Computed values

- Ir7Cd [Fm-3m]: GFN1-xTB (tight binding) V/N 15.5 Å3/atom
- ZrW2AlC2 [P63/mmc]: DFT (r2SCAN) DOS near EF (about ±0.4 eV) 0.433 states/eV per atom
- SnHg4SeTe4 [Imm2]: DFT (r2SCAN) V/N 36.1 Å3/atom
- Ni2In [Cmcm], +1.5% uniaxial strain along [100]: DFT (PBEsol) reflectivity at 589 nm 54.44 %, refractive index at 589 nm 1.896, extinction coefficient κ (λ = 589 nm) 2.874, refractive index at 193 nm 1.258, extinction coefficient κ (λ = 193 nm) 2.263
- Cs3CrO8 [I-42m]: TM computed band gap 2.03 eV
- Co7Ge3Si [P-6m2]: hybrid DFT (HSE06) DOS near EF (about ±0.4 eV) 0.206 states/eV per atom, spin polarization near the Fermi level 0.59 %, maximum local spin moment 1.810 μB
- ZrSi5N8 [F-43m]: GFN1-xTB (tight binding) (remark: without LO-TO splitting) maximum zone-center phonon frequency (no LO-TO splitting) 889 cm-1
- α-Bi2SeO5, +3% biaxial strain in the (010) plane: DFT (r2SCAN) computed band gap 3.54 eV
- B20-type RhGe: r2SCAN+rVV10 DOS near EF (about ±0.2 eV) 0.249 states/eV per atom
- Zr2TiCo2Si3 [Cmc21]: DFT (r2SCAN) V/N 14.8 Å3/atom
- Ag4PbGeSe2Te4 [Cm]: PET-MAD-S 1.6 (machine-learned potential) lowest zone-center optical phonon frequency (negative if imaginary) 22.30 cm-1
- MnSe5F [P1]: hybrid DFT (HSE06) DOS near EF (about ±0.2 eV) 0.117 states/eV per atom, spin polarization near the Fermi level 18.11 %, maximum local spin moment 4.512 μB
- AgCd2InSe4 [Cm]: DFT (r2SCAN) V/N 28.5 Å3/atom
- Pb3YTe4 [Cmmm]: DFT (r2SCAN) formation energy per atom -0.73 eV atom⁻¹
- Hf9Co11 [I4/m]: DFT (PBEsol) V/N 14.5 Å3/atom
- Pt3Ag5 [R-3m]: vdW-DF-cx (remark: doubtful) DOS near EF (about ±0.2 eV) 0.381 states/eV per atom
- AlAu3O6 [C2/m]: GLLB-SC computed band gap 1.72 eV
- HgB2GeO6 [R-3], -2.25% biaxial strain in the (11-20) plane: DFT (r2SCAN) c lattice constant 15.19 angstrom, density 6.615 g cm⁻³, average distance from each atom to its closest neighbor 1.515 angstrom, minimum first-shell distance around O 1.368 angstrom, distance from oxygen to the furthest atom in its first coordination sphere 1.376 angstrom, εzz (z normal to the (11-20) plane) 1.720 %
- MnFe2PtCo2 [P4mm]: DFT (PBEsol) (remark: doubtful) V/N 12.0 Å3/atom
- CSe2 [C2/c]: HSE06+D3(BJ) V/N 28.2 Å3/atom
- MnMo7 [P4/mmm], -0.8% biaxial strain in the (100) plane: DFT-LDA DOS near EF (about ±0.2 eV) 0.884 states/eV per atom, spin polarization near the Fermi level 7.49 %, maximum local spin moment 0.345 μB
- Zr6CoSe2 [P-62m]: optPBE-vdW (remark: doubtful: the k-mesh, or the interpolation on it, may be too coarse) DOS near EF (about ±0.2 eV) 0.655 states/eV per atom
- Ta2VFe3 [R-3m], +1.5% biaxial strain in the (0001) plane: DFT-LDA magnetic moment per atom 0.00 μB/atom
- SC16 GaAs, -1% uniaxial strain along [110]: bond-order (force field) strain energy per atom -51.11 meV atom⁻¹, uniaxial normal stress (compression negative) -1.024 GPa